Q: What does LAK on r2SCAN geometries give for an O atom (bonded to 2 In and 2 Zn; 3.90 Å from the defect) at interstitial H (charge -1; as H on metal; nearest metals In at 1.8 Å, Zn at 2.0 Å, Ga at 2.7 Å, In at 2.8 Å and Zn at 2.9 Å) in amorphous In-Ga-Zn-O (In:Ga:Zn = 3:1:2) (remark: such values missed their lab check; a learned potential made the glass; usually not the lowest form at this charge; includes a lasting rearrangement of the glass)?
A: The NQCC C_Q for ¹⁷O is -3.56 MHz.

Task: estimate the r2SCAN result for V_N near the Si3N4/GaN(1-100) interface (d = 1.6 Å from interface 2 into GaN, NN: 4 Ga) (remark: one site in one model; one charge is only metastable; the same calculation in HSE06 missed its lab check).
Answer: -1/-2 CTL relative to the GaN VBM 3.45 eV

Task: estimate the transition-state theory on PBE0-D3(BJ) result for the gas-phase reaction Ir(Me-amd)3 + H2O → Ir(OH)(Me-amd)2 + HMe-amd (Me-amd: N,N'-dimethylacetamidinato) (remark: not checked against measurements; the saddle lies below the separated products; the barrier from the reactants' complex may be much higher).
Answer: lg(k′/s⁻¹) at 200 °C and 100 Pa coreactant partial pressure, pseudo-first-order -5.2, lg(k′/s⁻¹) at 300 °C and 100 Pa coreactant partial pressure, pseudo-first-order -3.9 and lg(k′/s⁻¹) at 400 °C and 100 Pa coreactant partial pressure, pseudo-first-order -3.1

Q: What does DD-r2SCAN give for a hafnium–oxygen divacancy (V_Hf–V_O) in m-HfO2 (O site in a shell of 3 Hf, mean radius 2.08 Å, charge states +2 and +1 with net moments of 2 μB and 1 μB respectively)?
A: The transition level ε(+2/+1) measured from the VBM is 1.10 eV and the transition level ε(+2/+1) measured down from the CBM is 5.48 eV.

Task: estimate the transition-state theory on rev-vdW-DF2//r2SCAN+rVV10 result for the reaction N-Zr(C5H5)(NH2)(NMe2)* + NH3 → N-Zr(C5H5)(NH2)2* + HNMe2 (co-reactant's ligand exchange; following N-H* + ZrCp(NMe2)3 → N-Zr(C5H5)(NMe2)2* + HNMe2 and then N-Zr(C5H5)(NMe2)2* + NH3 → N-Zr(C5H5)(NH2)(NMe2)* + HNMe2; the grafted Zr is bonded to one NH of the surface) on β-Si3N4(0001) with NH2 at 6.0 × 10¹⁴ cm⁻² and NH at 6.0 × 10¹⁴ cm⁻² (A_cell = 1.50 nm²) (remark: r2SCAN+rVV10 missed its lab check on barriers).
Answer: common logarithm of the rate coefficient in s⁻¹ for reaction from the adsorbed state at T = 300 °C 5.0 and common logarithm of the rate coefficient in s⁻¹ for reaction from the adsorbed state at T = 400 °C 6.2

Task: estimate the r2SCAN result for the N-Sn pair (N_Ge–Sn_Ge) in Ge (at the measured lattice, charge +1, C3v symmetry, local vibrational mode: the highest of 2).
Answer: fractional contribution of the defect's nitrogen atom to the kinetic energy of the mode 0.93 and vibration angle of the defect's N atom from a ⟨111⟩ direction 3 deg

Q: What does LDA give for NaCl-type ZnO with Ti on 4.17% of cation sites, compensated by 4.17% cation-site vacancies (0 GPa, Zn44Ti2O48 quasirandom supercell, single configuration) (remark: not checked against measurements)?
A: The a-axis lattice constant is 4.205 Å.

Task: estimate the PBE0-D3(BJ)//ωB97X-D3(BJ) result for dissociative ionization of gaseous Mn(NH2)(CO)3 by electron impact to give Mn(CO)3 + NH2⁺ + 2 e⁻ (remark: not checked against measurements; the double hybrid and the other functionals disagree).
Answer: 0 K thermochemical threshold energy 14.13 eV

Q: What does r2SCAN+rVV10 give for the reaction Si-OH + HBr → Si-Br + H2O of one molecule with one Si-OH bond in amorphous SiO2 with one OH group to six Si (modelled as Si36O75H6) (at one 1.62 Å bond picked for a low product, with the attacked Si bonded to 4 O, and the leaving O to 1 H and 1 Si at an angle of 118° to the bond) (remark: this method missed its lab check on reaction energies; the glass is a bond-switching model)?
A: The change in Gibbs free energy for reaction plus byproduct release to the gas at 1 bar per gaseous species and 25 °C is 0.24 eV, the change in Gibbs free energy for reaction plus byproduct release to the gas at 1 bar per gaseous species and 400 °C is 0.22 eV and the change in Gibbs free energy for reaction plus byproduct release to the gas at 1 bar per gaseous species and 900 °C is 0.20 eV.

Task: estimate the r2SCAN+rVV10 result for a substrate-free (0001) slab of 6 cation planes cut from hexagonal La2O3 (space group P-3m1) (indexed on a 3.9 × 3.9 × 6.1 Å cell, 2×2 cell, bare, doped with 1 Hf for La and 1 N for O per 53 Å² cell, dopants in the outermost cation layer) (remark: not checked against measurements; includes a lasting rearrangement of the host).
Answer: solution energy (taking up monoclinic HfO2 and NH3 and giving off hexagonal La2O3 and H2O) 3.272 eV per Hf and change in E_vac(dopant side) − E_vac(far side) due to doping -0.44 eV

Task: estimate the r2SCAN with semicore states result for an O atom (bonded to 3 In and 1 Zn at 1.99 to 2.22 Å) in a-InZnO (In:Zn = 2:1) (no defects, quench #3) (remark: such values missed their lab check; a learned potential made the glass).
Answer: NQCC C_Q for ¹⁷O 2.14 MHz

Task: estimate the harmonic transition-state theory on RPBE//rev-vdW-DF2 result for Ru(CH2CHCH2)2(a) → Ru(CH2CHCH2)(a) + CH2CHCH2(a) on the ruthenium (0001) surface (remark: close to its periodic image, so may depend on the cell's size).
Answer: log10 k_fwd (s⁻¹) at 200 °C 8.8, log10 k_fwd (s⁻¹) at 300 °C 9.6, log10 k_fwd (s⁻¹) at 400 °C 10.1 and lg(k_rev/s⁻¹) at 300 °C, site-normalised, unit coverages 3.9

Task: estimate the ωB97X-D3(BJ) result for the gas-phase protolysis Pt(acac)2 + CH3CH(CH3)OH → Pt(CH3CH(CH3)O)(acac) + Hacac (Hacac: acetylacetone (enol), acac: acetylacetonate).
Answer: newly formed H–O bond distance in product 2 1.01 Å and Mayer bond order between the newly bonded H and O atoms in the second product 0.86

Q: What does LAK on r2SCAN geometries give for an O atom (bonded to 2 In and 1 Ga; 3.93 Å from the defect) at interstitial H (charge +1; as a hydroxyl; nearest metals In at 2.6 Å, Zn at 2.7 Å, In at 2.7 Å, Ga at 2.7 Å and In at 3.0 Å) in amorphous In-Ga-Zn-O (In:Ga:Zn = 2:1:2) (remark: such values missed their lab check; a learned potential made the glass)?
A: The NQCC C_Q for ¹⁷O is 5.09 MHz.

Task: estimate the PBEsol ΔSCF on r2SCAN+rVV10 geometries result for a Si atom (in C3H9O5Si; bonded to 3 O, and to O of the surface) of the adsorbed product of the step O-SiMe(OMe)2* + O3 → O-Si(OMe)2(OOOMe)* (earlier: SiMe(OMe)3 binds at O-H and loses OMe as MeOH) on (101)-oriented α-cristobalite SiO2 with a single-silanol surface concentration of 4.9 × 10¹⁴ cm⁻² (surface coverage 0.61 nm⁻²) (remark: not checked against measurements; the product may have lower forms).
Answer: core-level Si 2p3/2 binding-energy shift (relative to Si bonded to 3 O and C in gaseous SiMe(OMe)3) 1.14 eV

Q: What does DD-PBE0 on HSE06 geometries give for a vacancy of P next to interstitial H in zinc-blende GaP (F-43m) (charge -1, spin 1/2, about Cs symmetry, nucleus: Ga with 4 P at 2.35 to 2.37 Å, 3.97 Å from the atom with the most spin)?
A: The integrated spin magnetization in the atom's Voronoi volume is 0.030 electrons.

Task: estimate the rev-vdW-DF2 result for the reaction MoH2(Cp)* → MoH(Cp)* + H* on Mo/Si-terminated tetragonal MoSi2(110) (remark: this method missed its lab check).
Answer: activation energy (Ea) relative to the adsorbed reactant state 0.37 eV

Q: What does RPBE//rev-vdW-DF2 give for the elementary step Si3H8* → SiH3SiHSiH3* + H* on the Cl-precovered (8.9 per nm²) Si-terminated IrSi(011) surface, axes b < a < c (slab cell with a surface area of 1.57 nm²) (remark: the layer rearranges into a higher form than its reference, and a lower one may exist)?
A: The reverse barrier referenced to the products adsorbed separately is 1.16 eV.

Task: estimate the rev-vdW-DF2 result for Pd_5/ML-MoTe2 (ML = monolayer) (no reaction with the surface) (remark: the same calculation in r2SCAN+rVV10 missed its lab check).
Answer: energy of the heaped or upright form relative to the flat-lying form -0.08 eV

Q: What does r2SCAN give for oxygen vacancy near the a-ZrO2/a-SiO2 interface (3-coordinated site (all Zr) in amorphous ZrO2, 1.3 Å away from interface 2) (remark: one site in one model; shallow levels aren't counted; the defect moves or rebonds away from this site; a nearby site is lower; a lower state of another sort isn't counted; a lower structure may be missing)?
A: The equilibrium trap charge state with EF at Ev of a-ZrO2 is 2 e and the most stable charge state when EF lies at the CBM of a-ZrO2 is 0.00 e.

Task: estimate the PBEsol ΔSCF on r2SCAN geometries result for the S-H pair (S_C–H_i) in cubic diamond (C) (charge -1, atom: S with 1 H at 1.28 Å and 4 C at 1.71 to 1.86 Å, part of the defect) (remark: such values missed their lab check, which had only other elements; one k-point can split like atoms by about 0.3 eV).
Answer: S 2p BE shift referenced to the sulfur-on-carbon defect with charge +2 -6.93 eV

Task: estimate the r2SCAN on r2SCAN+rVV10 geometries result for a surface O atom (bonded to 3 Al; accepting an H bond from O; 2.4 Å below the adsorbate-free surface's top heavy atom) beside intact adsorbed MeOH on hydroxylated α-Al2O3(0001) (5.1 terminal OH/nm², 5.1 bridging OH/nm²) (surface coverage 0.73 nm⁻²) (remark: a bond of the surface opens).
Answer: atoms-in-molecules (AIM) charge on O in the ground state -1.63 e and final-state Bader charge of O, including the core-hole charge -0.94 e

Task: estimate the HSE06 on r2SCAN geometries result for an In atom (bonded to 6 O; 3.34 Å from the defect) at interstitial H (charge -1; as H on metal; nearest metals Ga at 1.6 Å, In at 2.0 Å, In at 3.3 Å, Ga at 3.4 Å and Ga at 3.5 Å) in a-InGaO (In:Ga = 1:5) (remark: such values missed their lab check, which had only other elements; a learned potential made the glass; usually not the lowest form at this charge).
Answer: ¹¹⁵In quadrupolar coupling constant C_Q -146 MHz

Task: estimate the PBEsol on HSE06 geometries result for the La-Ti pair (La_Zr–Ti_Zr) in baddeleyite (ZrO2) (charge -2, spin 1/2, about C1 symmetry, nucleus: Zr with 7 O at 2.06 to 2.23 Å, 3.27 Å from the atom with the most spin) (remark: not checked against measurements).
Answer: CQ(⁹¹Zr) -25.8 MHz